First-principles data

formula; symmetry; case; method; result
HfPd2P2; P-3m1; -; r2SCAN; density of states within about 0.2 eV of the Fermi level 0.602 states/eV per atom
Sc₄CoPd₂Zn; R3̄m, rhombohedral; -; mBEEF; density of states within about 0.2 eV of the Fermi level 0.572 states/eV per atom
(100)-oriented CaRh₂Ge₂ surface; I4/mmm, tetragonal; film thickness 4.1 Å; PBEsol; density of states within about 0.2 eV of the Fermi level 0.671 states/eV per atom
MoPt₃; I4/mmm, tetragonal; -; LDA; "density of states within about 0.2 eV of the Fermi level 0.781 states/eV per atom; mean Fermi velocity 4.254 10⁵ m/s"